DFT results

a mean-field microkinetic model on r²SCAN+rVV10//rev-vdW-DF2 (worse than guessing on published processes) predicts that thermal ALD of Ni2Si on Ni-terminated δ-Ni2Si(100) (axes b < a < c) from Ni(CH2CHCH2)Cp, then Si2H6 (doses: 10 Pa for 2 s then 100 Pa for 10 s, with 5 s purges) (remark: this model missed its lab check; growth from the precursor alone may be false; the precursor already loosens a ligand as it lands; the model has no sink for the precursor's carbon, so any that stays limits growth; saturation is unsure, as dense layers rebuild the surface; no growth of Ni2Si, with solid SiC favoured; that may be false, as this functional puts deposition too far uphill) has a net Ni growth per cycle (100 °C) of 0.00 atoms/nm² and a net Si growth per cycle (100 °C) of 0.0090 atoms/nm². a mean-field microkinetic model on r²SCAN+rVV10//rev-vdW-DF2 (worse than guessing on published processes) gives thermal ALD of NiSi$_{2}$ on Si-terminated NiSi$_{2}$(111) using Ni(acac)2 followed by Si$_{2}$H$_{6}$ (doses: 10 Pa for 2 s then 100 Pa for 10 s, with 5 s purges, acac: acetylacetonate) (remark: this model missed its lab check; the model has no sink for the precursor's carbon, so any that stays limits growth; saturation is unsure, as dense layers rebuild the surface; no growth of NiSi2, with solid SiO2 favoured; that may be false, as this functional puts deposition too far uphill; not yet steady) a net Ni growth per cycle (200 °C) of 0.00 atoms/nm² and a net Si growth per cycle (200 °C) of 0.00 atoms/nm². a mean-field microkinetic model on optB88-vdW//rev-vdW-DF2 (worse than guessing on published processes) predicts that thermal atomic layer deposition of NiSi from NiCl$_{2}$ followed by SiH$_{4}$ on the mixed Ni/Si-terminated NiSi(111) surface (doses: 10 Pa for 2 s then 100 Pa for 10 s, with 5 s purges) (remark: this model missed its lab check; growth from the precursor alone may be false; some by-products' volatility is assumed; unlimited, CVD-like growth from an endless supply of gas, off the film's composition, with solid NiCl2 favoured; the amount may depend on the film's assumed reach) has a net Ni growth per cycle (300 °C) of 31 atoms/nm² and a net Si growth per cycle (300 °C) of 61 atoms/nm².